Simulation summary

Q: What does RPBE give for substitutional As on the Si sublattice at the Σ5 (310)/[001] STGB in fluorite NiSi2 (one solute atom per 0.92 nm²) (remark: not checked against measurements)?
A: The segregation energy from a substitutional site in bulk NiSi2 (negative if bound) (most stable site) is -0.49 eV.

Task: estimate the DFT (PBEsol) result for Si substituting for Ni at the coincidence interface of Si-terminated NiSi2(111) with Ti-terminated TiN(111) (one antisite atom per 0.88 nm², matched at 7:12 surface cells, rotated by 10.9°, TiN strained by -2.8% and -2.8%) (remark: not checked against measurements; an idealized interface, with no sites tried inside the TiN).
Answer: segregation energy from a substitutional site in bulk NiSi2 (negative if bound) (most stable site) -1.02 eV

Task: estimate the RPBE result for Si substituting for Ni at the coincidence interface of Si-terminated NiSi2(111) with Si-terminated 3C-SiC(111) (one antisite atom per 1.13 nm², matched at 9:13 surface cells, rotated by 13.9°, SiC strained by 2.9% and 2.9%) (remark: not checked against measurements; an idealized interface, with no sites tried inside the SiC).
Answer: segregation energy from a substitutional site in bulk NiSi2 (negative if bound) (most stable site) -0.28 eV